First-principles data

BaLaTi2O6 in P4/mmm, at 20 GPa | v2-sregTM | density of states within about 0.2 eV of the Fermi level 0.242 states/eV per atom
trigonal Mo3S4Te2 in #156, -3% biaxial strain in the (0001) plane | rev-vdW-DF2 | energy relative to the unstrained cell 28.49 meV/atom | mean in-plane stress, positive in tension -7.122 GPa
rhombohedral Eu3HgSTe3 in #160, +3% biaxial strain in the (11-20) plane | r2SCAN | density of states within about 0.2 eV of the Fermi level 1.813 states/eV per atom | spin polarisation near the Fermi level 96.12 % | largest spin moment on one atom 6.884 μB | energy relative to the unstrained cell 9.027 meV/atom | mean in-plane stress, positive in tension 1.651 GPa
orthorhombic CuF2 in #64, on the lattice of AuF2 | rMGGAC | net moment 0.33 μB/atom